Ba2ZnN2 (No. 139); HSE06 with spin-orbit coupling where it matters, at 300 K; HSE06 hole DOS mass: 0.91 mₑ
BiSb3S6 (No. 11), gap: HSE06, wavelength: 589, thickness: 500; r²SCAN with spin-orbit coupling, by independent particles and with the shift to HSE06's gap; difference in optical absorption threshold between polarizations including spin-orbit interaction: 0.10 eV; absorption coefficient at 589 nm with SOC: 9.08 per μm; solar cell efficiency limit η_max at 500 nm absorber thickness including spin-orbit interaction: 25.5 %; independent-particle electronic dielectric constant ε_∞ with SOC: 12.14
Zn12WMo11O48 (No. 5); r²SCANh; calculated electronic band gap E_g with SOC included: 3.44 eV; D_calc: 5.94 g/cc; formation energy with respect to competing phases: 2 meV/atom
Pm2InTe (No. 63), neutral In monovacancy, In-rich; r²SCAN+rVV10; defect formation energy: 2.65 eV